PBEsol predicts that Ca5B3O9F (Cm, monoclinic) (+4.5% shear strain between [100] and [010]) has an onset of strong absorption (10 per μm) of 6.159 eV, a reflectance at 589 nm of 8.003 %, a refractive index at 589 nm of 1.789, an extinction coefficient at 589 nm of 0.000, a refractive index at 193 nm of 2.401 and an extinction coefficient at 193 nm of 0.286.

rev-vdW-DF2 gives NbW3S4Se4 (P-6m2, hexagonal) a volume of 19.5 Å³ per atom.

HSE06 gives Zr4Pd5In (P4/mmm, tetragonal) a formation energy of -0.71 eV per atom.

MACE-MPA-0 (machine-learned potential) predicts that SrH4O2Br2 (C2/m, monoclinic) (remark: doubtful: it relaxed to a cell whose proportions differ from the given one's by over 8%) has a shear modulus (Hill average) of 5.06 GPa, a Young's modulus (Hill average) of 13.82 GPa, a Poisson's ratio (Hill average) of 0.365, a longitudinal speed of sound in a polycrystal of 3.104 km/s, a transverse speed of sound in a polycrystal of 1.429 km/s and an elastic Debye temperature of 173.5 K.

r2SCAN predicts that Tl2FeSe2 (Ibam, orthorhombic) (remark: not the ground state) has a density of 7.309 g/cm³, a mean distance to the nearest neighbour of 2.724 Å, a lattice constant a of 8.515 Å, a lattice constant b of 12.10 Å, a lattice constant c of 5.492 Å and a mean distance from the Tl site to its 10 nearest neighbours of 3.529 Å.

PET-OMAD-S (machine-learned potential) predicts that Cd3HgS4 (R3m, rhombohedral) has a volume of 24.9 Å³ per atom.

LDA gives Kr (Fm-3m) (at 4 GPa) a calculated band gap of 7.20 eV. Experiment gives Kr (solid, Fm-3m) at ambient pressure a band gap of 11.7 eV.

AM05 gives BaSr5ZrO8 (Immm, orthorhombic) (remark: doubtful: it includes the strain energy of another functional's geometry) a formation energy of -3.01 eV per atom.